We ran r2SCAN with HSE06 band edges on a TaMoN/Ge (001) Schottky junction (remark: this method failed its lab check) and found that its E_c − E_F at the interface is 0.62 eV and its E_F − E_v at the interface is 0.04 eV.